Task: estimate the LAK on r²SCAN geometries result for an O atom (bonded to 2 In and 1 Ga; 3.33 Å from the defect) at interstitial H (charge -1; as H on metal; nearest metals Zn at 1.6 Å, Zn at 1.7 Å, In at 3.2 Å, In at 3.2 Å and Ga at 3.3 Å) in amorphous InGaZnO4 (remark: such values missed their lab check; a learned potential made the glass; usually not the lowest form at this charge).
Answer: oxygen-17 quadrupolar coupling C_Q 4.14 MHz